## Sb on Si's site near the interface of nitrided SiO2 on the polar faces of 4H-SiC, 3.1 Å into the 4H-SiC from interface 1, the Si face, (0001), of 4H-SiC against nitrided SiO2
r²SCAN results
remark: one site in one model; the same calculation in HSE06 missed its lab check
transition level above valence band of 4H-SiC (+1/0): 2.43 eV